Computed values

Ti<sub>4</sub>ZnGaN<sub>2</sub> (P-3m1), superlattice with 2/2 periodicity by PBEsol -> mean atomic volume 12.7 Å³/atom